Se8Sn3Zr [P2/m, #10], 2D sheet, 1L nanosheet by rVV10 => workfunction 6.0 eV